{"formula": "MnCdO₂", "sg": "C2/m, monoclinic", "xc": "DFT (LDA)", "maximum atom-resolved spin moment [μB]": 4.618}